{"compound": "a-InGaZnO4 cooled at a rate of 3 × 10¹² K/s", "system": "H atom (no metal; nearest O at 2.88 and 2.93 Å; H at 0.767 Å) at an O vacancy holding two H (charge +1; as H2; the missing O was bonded to 1 In, 1 Ga and 1 Zn; nearest metals In at 2.1 Å, Zn at 2.4 Å, Zn at 2.9 Å, Ga at 3.0 Å and Ga at 3.2 Å)", "method": "HSE06 on r2SCAN geometries", "remark": "not checked against measurements; a learned potential made the glass; it may ionize in a larger cell; this form is never the stable one in HSE06", "one-third of the trace of the ¹H hyperfine tensor [MHz]": -29.7, "smallest-magnitude principal value of the ¹H hyperfine tensor [MHz]": -4.3, "¹H A-tensor principal value (middle by absolute value) [MHz]": -42.0, "principal hyperfine parameter Aii of ¹H (largest in magnitude) [MHz]": -42.7}